First-principles data

When the (10-10) surface of Cs2PbCl6 [P-3m1] (6.3 Å film) is calculated with N12, the computed band gap is 1.77 eV.
When a 2D sheet of Sr2ZnO2I2 [I4/mmm, No. 139] (3-layer-thick film) is calculated with rVV10, the computed band gap is 1.36 eV.